Computed values

We ran ωB97M-V//ωB97X-D3(BJ) on the reactant complex of the gas-phase abstraction Ga(C2H5)3 + OH → Ga(C2H4)(C2H5)2 + H2O (doublet) (remark: not checked against measurements) and found that its relative enthalpy at 298 K (vs. separated reactants) is -190.5 kJ mol⁻¹.